DFT results

rhombohedral LaAuO<sub>2</sub> in No. 166, (0001) plane strained biaxially by +1% | BLYP | strain energy: 2.127 meV per atom | ⟨σ<sub>∥</sub>⟩ (tension positive): 1.433 GPa
cubic K<sub>2</sub>SnWO<sub>6</sub> in No. 225 | PET-MAD-S 1.6 (machine-learned potential) | isotropic shear modulus μ (Hill approximation): 111.0 GPa | Young's modulus E in the Hill approximation: 274.2 GPa | elastic stiffness coefficient c<sub>11</sub>: 357.6 GPa | elastic stiffness coefficient c<sub>12</sub>: 79.82 GPa | elastic stiffness coefficient c<sub>44</sub>: 95.54 GPa | Poisson's ratio ν<sub>H</sub> in the Hill approximation: 0.235
orthorhombic FeRhCo<sub>4</sub> in No. 38 | MACE-MPA-0 (machine-learned potential) (remark: without LO-TO splitting) | highest optical phonon frequency at Γ: 228 cm⁻¹
orthorhombic Ca<sub>2</sub>Rh<sub>2</sub>Zn in No. 71 | PBEsol+DMFT | largest screened d-shell local moment in the paramagnetic phase: 0.060 μB | largest instantaneous d-electron local moment: 0.975 μB | quasiparticle mass enhancement factor m*/m<sub>b</sub>: 1.091
PtAuAgIn in P42/mmc | SevenNet-0 (machine-learned potential) | elastic stiffness coefficient c<sub>44</sub>: 20.25 GPa | Poisson's ratio ν<sub>H</sub> in the Hill approximation: 0.439 | v<sub>L</sub> (polycrystal): 3.349 km/s | shear sound speed (polycrystalline): 1.108 km/s | θ<sub>D</sub>^el: 143.5 K
tetragonal SbAlO<sub>2</sub>S in No. 99 | BLYP | ΔH<sub>f</sub>: -1.7 eV/atom
tetragonal MoFe<sub>3</sub>Si<sub>2</sub> in No. 123, uniaxial strain ∥ [001]: -0.8% | r2SCAN | atomic volume: 11 Å³ per atom
tetragonal Al<sub>4</sub>P<sub>2</sub>AsSb in No. 121 | r2SCAN+rVV10 | atomic volume: 23 Å³ per atom
tetragonal ZrTiCl<sub>5</sub>F in No. 107 | PBEsol (remark: not the ground state) | density of states within about 0.4 eV of the Fermi energy: 0.489 states/eV per atom | spin polarization P close to the Fermi level: 55.02 % | maximum phonon frequency at Γ (simulation cell): 413.5 cm⁻¹ | maximum atom-resolved spin moment: 1.041 μB
triclinic CoSnCl<sub>5</sub>F in No. 1, under an applied pressure of 2 GPa | PBEsol (remark: without LO-TO splitting) | highest optical phonon frequency at Γ: 397 cm⁻¹
Fr3LaF6 in I4/m | HSE06+BSE (remark: doubtful) | lowest direct exciton binding energy: 1.292 eV | n at 589 nm including e–h interaction: 1.562
Mg6Al2N in Fm-3m | PET-OMat-S (machine-learned potential) | atomic volume: 18 Å³ per atom
Ga4SbP3 in P-43m | PET-MAD-S 1.6 (machine-learned potential) | ΔH<sub>f</sub>: -0.4 eV/atom
cubic MgRhPdZn in No. 216 | WC | atomic volume: 14 Å³ per atom
orthorhombic Al<sub>3</sub>Rh<sub>3</sub>NiPd<sub>2</sub>Zn<sub>3</sub> in No. 44 | optPBE-vdW | atomic volume: 14 Å³ per atom
trigonal Sr<sub>2</sub>CoZnO<sub>2</sub>Se<sub>2</sub> in No. 156, -1.5% axial strain along [11-20] at fixed cross-section | PBEsol (remark: not the ground state; doubtful: the k-mesh, or the interpolation on it, may be too coarse) | maximum atom-resolved spin moment: 2.101 μB
rhombohedral SrMg<sub>2</sub>TeO<sub>6</sub> in No. 148, under an applied pressure of 7.5 GPa | PBEsol | static relative permittivity: 11
Al3P2As in I-4m2, +1.5% biaxial strain in the (001) plane, other dimensions held | PBEsol | wavenumber of the lowest-lying optical phonon at the Brillouin zone centre (negative if imaginary): 105.6 cm⁻¹
PdPtAg2 in F222 | HSE06 | atomic volume: 16 Å³ per atom
tetragonal MgZr<sub>2</sub>Au in No. 99 | WC | calculated E<sub>g</sub>: 0.0 eV
hexagonal FeNi<sub>5</sub> in No. 189 | LDA (VWN) | density of states within about 0.2 eV of the Fermi energy: 1.078 states/eV per atom | spin polarization P close to the Fermi level: -68.87 % | maximum atom-resolved spin moment: 2.698 μB
trigonal Sn<sub>4</sub>Zn<sub>2</sub>S<sub>3</sub>Se<sub>3</sub> in No. 156 | HSE06 | atomic volume: 32 Å³ per atom
Sc2HfN in Immm, -2.4% biaxial strain in the (001) plane | LDA | density of states within about 0.2 eV of the Fermi energy: 0.805 states/eV per atom | average electron speed at the Fermi level: 2.896 10⁵ m/s
cubic MgCd<sub>3</sub>Se<sub>4</sub> in No. 215 | LDA | ΔH<sub>f</sub>: -0.7 eV/atom